Simulation summary

formula, symmetry, system, functional, remark, result
diamond cubic silicon, -, "Ti_i defect, charge +1, spin 3/2, about Td symmetry, nucleus: Si with 4 Si at 2.36 Å, 6.1 Å from the atom with the most spin, mean of 24 alike", PBEsol on HSE06 geometries, the isotropic part lacks core polarization, isotropic HFCC of ²⁹Si -1.84 MHz; ²⁹Si dipolar hyperfine coupling T (A∥ = a_iso + 2T) -0.27 MHz
first transition state in the aqueous cleavage of the Nb-N bond of NbO(OH)2-NHNbO(OH)2 (a cluster model of the oxidised surface of a nitride of Nb) by F⁻, -, "3 further explicit waters, etchant at 1 mol/L, a path on which the metal first binds the new group; at this point: Nb-F forms", B3LYP-D4/C-PCM, -, distance between the central Nb and the leaving N 2.218 Å; magnitude of the unstable-mode frequency 89 cm-1; incipient Nb–F bond length 3.032 Å; forming bond–leaving group bond angle 89 degrees
amorphous InGaZnO4 (cooled at 3 K/ps), -, "O atom (bonded to 1 In, 1 Ga and 1 Zn; 3.69 Å from the defect) at interstitial H (charge -1; as a hydroxyl; nearest metals Ga at 2.5 Å, Zn at 2.5 Å, In at 2.6 Å, In at 2.6 Å and Zn at 3.3 Å)", r2SCAN, "not checked against measurements; a learned potential made the glass; it may ionize in a larger cell; metals trap two of the electrons, and in HSE06 such forms are almost never as stable as charge +1; without the cell's charged background, about 0.2 eV higher per unit of positive charge; with the core hole its sign may differ", "O 1s binding energy shift in the initial-state approximation, relative to the O mean in the pristine film -0.38 eV; initial-state oxygen 1s core-electron binding energy minus that of the same atom without the defect 0.06 eV"
"dried amorphous SiO2, with strained, exposed Si and 1.4 free OH per nm²", -, "surface Si atom (bonded to 3 O, and to N of the adsorbate; 1.0 Å below the adsorbate-free surface's top heavy atom) beside reacted trisilylamine (split into H6NSi2 (on Si) and SiH3 (on O)), coverage 0.69 per nm²", HSE06 ΔSCF on r2SCAN+rVV10 geometries, "its lab check passed, but had no case like this; one small patch, and a learned potential made the glass; the surface is metastable, as it has a lower form; other products may be lower", Si 2p3/2 core-electron binding energy (CEBE) from the adsorbate-free substrate's vacuum level on a scale anchored to one measured line 108.79 eV; Si 2p3/2 relative binding energy (substrate line set to zero) -0.06 eV
rock-salt zirconium nitride, "Fm-3m, cubic", "oxygen hopping between interstitial positions, path: the lowest for long-range travel", PBEsol, not checked against measurements, "migration barrier E_m 2.44 eV; activation volume for migration (positive when the barrier increases with pressure) 3.1 Å3; lowest slope of migration energy vs. tensile biaxial strain in the (001) plane among hop orientations -418 meV/%; strain derivative of the migration barrier for biaxial strain in the (001) plane (tensile positive), maximum over orientations 83 meV/%; minimum strain derivative of the migration barrier over orientations, uniaxial stress along [100] (tensile strain positive) -175 meV/%; maximum strain derivative of the migration barrier over orientations, uniaxial stress along [100] (tensile strain positive) 244 meV/%"
the reaction Al(acac)Cl* → AlCl* + acac* on Al/Ni-terminated NiAl(110), -, acac: acetylacetonate, RPBE//rev-vdW-DF2, -, barrier height from the adsorbed reactant to the transition state 1.82 eV
gas-phase dissociation RuEt(CO) → RuEt + CO, -, -, PBE0-D3(BJ)//ωB97X-D3(BJ), "not checked against measurements; a species has a lower, rearranged form", energy required to break the bond at T = 0 K 2.45 eV
gas-phase ion-pair formation e⁻ + AlH2(SiMe3) → AlH(SiMe3)⁺ + H⁻ + e⁻, -, -, ωB97M-V//ωB97X-D3(BJ), not checked against measurements, thermodynamic energy threshold E_thr at 0 K 8.63 eV